First-principles data

| formula | system | theory | remark | result |
|---|---|---|---|---|
| Al(CH3CH(CH2)CH3)3Br* on γ-TiAl(110) with Al termination | - | optB88-vdW//rev-vdW-DF2 | the same calculation in rev-vdW-DF2 missed its lab check | E_form using solid Al and HBr, CH4 and H2 gases as references 4.63 eV |
| fluorinated monoclinic HfO2(-111), with 18.3 F per nm² | ligand transfer F* + SiCl3(CH3) → Cl* + SiFCl2(CH3), which hands Cl to a top Hf atom (originally bonded to 5 F and 3 O), 1.31 nm² cell | transition-state theory on HSE06-D3(BJ)//r2SCAN+rVV10 | r2SCAN+rVV10 missed its lab check on barriers; the products lie above the transition state; the starting site has a lower form; the surface is metastable, as it has a lower form | common logarithm of the reaction frequency per free site in s⁻¹ at 150 °C, gas supplied at 1 Torr -7.1; common logarithm of the reaction frequency per free site in s⁻¹ at 250 °C, gas supplied at 1 Torr -5.7; common logarithm of the reaction frequency per free site in s⁻¹ at 350 °C, gas supplied at 1 Torr -4.8; log10 of the surface reaction rate constant in s⁻¹ at 150 °C, from the adsorbed state -2.1; log10 of the surface reaction rate constant in s⁻¹ at 250 °C, from the adsorbed state 0.4; log10 of the surface reaction rate constant in s⁻¹ at 350 °C, from the adsorbed state 2.1 |